DFT results

LuTaC2 [R-3m] by DFT (r2SCAN) → heat of formation -0.75 eV atom⁻¹
Th6Mn23-type Lu6Fe23 by DFT (r2SCAN) → volume 14.7 Å^3/atom
PbNiF6 [R-3] by the RPA on the spins' coupling (on r2SCAN+U's orbitals) (remark: too small to rank the orders) → E_AFM − E_FM (RPA) -2 meV per magnetic atom
2H-BaNiO3 [P63/mmc] by r2SCAN, for its lowest face → E_surf 0.69 J/m^2, E_vac − E_VBM for this surface 3.88 eV
KNaS [Pnma] by DFT (r2SCAN) → decomposition energy for release of solid S 3.88 eV per S atom, first-step mass loss due to S release 34.1 %
VH2 [I4/mmm] by DFT (r2SCAN) → density 4.44 g/cc, decomposition energy ΔE_d (compound minus competing phases) -97 meV atom⁻¹, cohesive energy per atom 3.39 eV atom⁻¹, density of states at the Fermi level 0.41 per eV per atom [observed: VH2 (Fm-3m): density = 4.51 g/cm³, cohesive energy = 3.42 eV per atom]
Sr2Zn3Sn6(130) slab [Cmcm] by DFT (r2SCAN) → surface energy 0.65 J/m^2
TiSe3 [P21/m] by r2SCAN+rVV10 → density 5.44 g/cc, decomposition energy ΔE_d (compound minus competing phases) 11 meV atom⁻¹, cohesive energy per atom 4.22 eV atom⁻¹
Mg2Cd3TeS4(101) slab [I-4m2] by DFT (r2SCAN) (remark: may be polar) → surface energy 0.53 J/m^2
SrMg2P2 [P-3m1] by DFT (r2SCAN) → density 2.84 g/cc, decomposition energy ΔE_d (compound minus competing phases) -126 meV atom⁻¹, cohesive energy per atom 3.56 eV atom⁻¹
NaAlO2 [Fd-3m] by DFT (r2SCAN) → shear modulus 25 GPa, tensile modulus 70 GPa
ZnAlAsSe [R3m] by DFT (r2SCAN) → computed direct band gap 2.00 eV